Computed values

Crystal	Method	log10 of the internal quantum efficiency (IQE) at 10 A/cm² [%]
Ca in a 10 nm thick Ga28In8N36 layer	drift-diffusion with HSE06 capture coefficients and radiative matrix elements	1.93
Ca–P complex in 8-nm-thick Al2Ga18In16N36	drift-diffusion with HSE06 capture coefficients and radiative matrix elements	1.71